First-principles data

rev-vdW-DF2 predicts that N$_2$O adsorbed on the Mo(110) surface with 2.3 preadsorbed acetylacetonate ligands per nm² (1.75 nm² cell, acac: acetylacetonate) (remark: this method missed its lab check on clean surfaces; the layer rearranges into a higher form than its reference, and a lower one may exist; an adsorbed state may be short-lived; it may split as it lands; the layer has a lower arrangement that the search missed) has a ΔE$_{ads}$ (negative for stable adsorption) of -2.82 eV. RPA@PBEsol//r2SCAN+rVV10 gives Mo(CO)6 adsorbed on bare monoclinic HfO2(001) (coverage 0.95 per nm², intact) (remark: not checked against measurements; the surface is metastable, as it has a lower form; a bond of the surface opens) a binding energy to the surface (negative if bound) of -2.03 eV. r2SCAN+rVV10//rev-vdW-DF2 gives O3 adsorbed on Ir(111) precovered with 2.9 PF3 per nm² (1.03 nm² cell) (remark: the same calculation in rev-vdW-DF2 missed its lab check on clean surfaces; a stray imaginary mode, so a lower structure may lie near; an adsorbed state may be short-lived; it may split as it lands) a ΔE$_{ads}$ (negative for stable adsorption) of -3.12 eV and a ΔE$_{ads}$ relative to the clean surface (positive = weaker adsorption) of -0.05 eV. rev-vdW-DF2 gives AlBr$_2$I on Al-terminated D0₂₃-ZrAl$_3$(110) (remark: this method missed its lab check) a ΔE$_{ads}$ (negative for stable adsorption) of -2.49 eV and an E$_f$ (vs. Al(s), HBr(g), HI(g), H$_2$(g)) of -5.38 eV. optB88-vdW//rev-vdW-DF2 gives SiH$_4$ adsorbed on the Cp-precovered, Co/Si-terminated CoSi(100) surface (1.9 Cp/nm²) (A = 1.56 nm²) (remark: the same calculation in rev-vdW-DF2 missed its lab check on clean surfaces) a ΔE$_{ads}$ (negative for stable adsorption) of -1.10 eV. optB88-vdW//rev-vdW-DF2 predicts that HCl adsorbed on Cl-precovered (8.9 nm⁻²) Si-terminated Mo$_3$Si(110) (A = 1.35 nm²) (remark: the same calculation in rev-vdW-DF2 missed its lab check on clean surfaces) has a ΔE$_{ads}$ (negative for stable adsorption) of -0.21 eV and a ΔE$_{ads}$ relative to the clean surface (positive = weaker adsorption) of 0.09 eV. r2SCAN+rVV10//rev-vdW-DF2 gives CH$_3$OH adsorbed on Ru(0001) precovered with 1,5-cyclooctadiene at 1.3 molecules per nm² (1.59 nm² cell, cod: 1,5-cyclooctadiene) (remark: the same calculation in rev-vdW-DF2 missed its lab check on clean surfaces) a ΔE$_{ads}$ (negative for stable adsorption) of -0.74 eV. optB88-vdW//rev-vdW-DF2 gives HI_ad on the CoAl(110) facet terminated by both Al and Co and already bearing I adatoms at an areal density of 3.3 nm⁻² (A = 0.91 nm²) (remark: the same calculation in rev-vdW-DF2 missed its lab check on clean surfaces) a ΔE$_{ads}$ (negative for stable adsorption) of -0.78 eV and a ΔE$_{ads}$ relative to the clean surface (positive = weaker adsorption) of -0.15 eV. optB88-vdW//rev-vdW-DF2 predicts that H$_2$ adsorbed on Rh(111) with a precoverage of 4.0 CHC nm⁻² (A = 1.01 nm²) (remark: the same calculation in rev-vdW-DF2 missed its lab check on clean surfaces; the surface itself rearranges; an adsorbed state may be short-lived) has a ΔE$_{ads}$ (negative for stable adsorption) of -0.23 eV. rev-vdW-DF2 predicts that Co(acac)3 adsorbed on Si-terminated CoSi2(111) precovered with 2.0 acac per nm² (1.49 nm² cell, acac: acetylacetonate) (remark: this method missed its lab check on clean surfaces) has a ΔE$_{ads}$ (negative for stable adsorption) of -0.92 eV. HSE06-D3//r2SCAN+rVV10 gives Pt(MeCp)Me3 adsorbed on a free monolayer of WSe2 (non-dissociative adsorption, θ = 0.66 nm⁻²) (remark: not checked against measurements) a binding energy to the surface (negative if bound) of -0.92 eV. r2SCAN+rVV10//rev-vdW-DF2 predicts that AlCl₃ adsorbed on Al-terminated γ-TiAl(110) precovered with 6.6 I per nm² (simulation cell of 1.37 nm² in the surface plane) (remark: the same calculation in rev-vdW-DF2 missed its lab check on clean surfaces; the surface itself rearranges; may include a further rebuilding of the surface; the slab's lower magnetic state isn't used) has a ΔE$_{ads}$ (negative for stable adsorption) of -0.86 eV. r2SCAN+rVV10//rev-vdW-DF2 predicts that AlH(CH$_3$)$_2$ adsorbed on F-precovered (13.0 nm⁻²) Al-terminated RuAl(100) (A = 1.07 nm²) (remark: the same calculation in rev-vdW-DF2 missed its lab check on clean surfaces; the surface itself rearranges) has a ΔE$_{ads}$ (negative for stable adsorption) of -1.93 eV. RPBE-D3//r2SCAN+rVV10 predicts that O3 adsorbed on fluorinated MgO(111), with 13.1 bridging F per nm² (coverage 1.09 per nm², intact) (remark: not checked against measurements) has a binding energy to the surface (negative if bound) of -0.12 eV. optB88-vdW//rev-vdW-DF2 gives CH$_2$CCH$_2$* on Si-precovered Ni-terminated δ-Ni$_2$Si(100) (cell axes ordered b < a < c, 7.6 Si per nm²) (A = 1.05 nm²) (remark: the same calculation in rev-vdW-DF2 missed its lab check on clean surfaces) a ΔE$_{ads}$ (negative for stable adsorption) of -1.92 eV and a ΔE$_{ads}$ relative to the clean surface (positive = weaker adsorption) of -0.29 eV. r2SCAN+rVV10 predicts that tetrakis(dimethylamido)hafnium(IV) on the clean InAs(110) surface (non-dissociative adsorption, θ = 0.64 nm⁻²) (remark: this method missed its lab check) has a binding energy to the surface (negative if bound) of -1.93 eV. RPBE-D3//r2SCAN+rVV10 gives PH$_3$ on AlN(0001) covered by F at three-quarters of a monolayer, counted per top Al atom (non-dissociative adsorption, θ = 1.00 nm⁻²) (remark: not checked against measurements; the slab has an unscreened polarization field; a bond of the surface opens) a binding energy to the surface (negative if bound) of -1.76 eV. rev-vdW-DF2 gives CuI adsorbed on Al-terminated θ-CuAl2(001) precovered with 6.2 C2H5 per nm² (1.46 nm² cell) (remark: this method missed its lab check on clean surfaces; the surface itself rearranges; the layer rearranges into a higher form than its reference, and a lower one may exist; the layer has a lower arrangement that the search missed) a ΔE$_{ads}$ (negative for stable adsorption) of -2.55 eV and a ΔE$_{ads}$ relative to the clean surface (positive = weaker adsorption) of 0.64 eV. r2SCAN+rVV10 gives GaMe3 adsorbed on Ge(111), with one H on each top Ge atom (coverage 0.80 per nm², intact) (remark: not checked against measurements) a binding energy to the surface (negative if bound) of -0.41 eV. r2SCAN+rVV10//rev-vdW-DF2 gives AlH$_2$(Me-amd)(ads) on Cu(111) (Me-amd: N,N'-dimethylacetamidinate) (remark: the same calculation in rev-vdW-DF2 missed its lab check; some starts fell apart, so it may be short-lived) a ΔE$_{ads}$ (negative for stable adsorption) of -1.71 eV and an E$_f$ (vs. Al(s), CH$_4$(g), NH$_3$(g), H$_2$(g)) of 3.05 eV. rev-vdW-DF2//r2SCAN+rVV10 predicts that H2 adsorbed on bare GaN(10-10) (coverage 1.01 per nm², intact) (remark: not checked against measurements; at best metastable, as a reacted form is lower in r2SCAN+rVV10) has a binding energy to the surface (negative if bound) of -0.13 eV. rev-vdW-DF2 gives Si$_2$Cl$_6$/NbSi$_2$(10$\bar{1}$2) (Si-terminated, Si precoverage 3.9 nm⁻²) (A = 1.53 nm²) (remark: this method missed its lab check on clean surfaces; the search may have missed a lower arrangement of the layer) a ΔE$_{ads}$ (negative for stable adsorption) of -0.61 eV and a ΔE$_{ads}$ relative to the clean surface (positive = weaker adsorption) of -0.09 eV. ωB97M-V//r2SCAN+rVV10 predicts that CoCp2 adsorbed on hydroxylated β-Ga2O3(010), with 5.8 terminal OH and 5.8 bridging OH per nm² (non-dissociative adsorption, θ = 0.73 nm⁻²) (remark: not checked against measurements) has a binding energy to the surface (negative if bound) of -0.94 eV. HSE06-D3//r2SCAN+rVV10 predicts that BCl3 adsorbed on a free monolayer of MoSe2 (coverage 0.66 per nm², intact) (remark: not checked against measurements) has a binding energy to the surface (negative if bound) of -0.56 eV.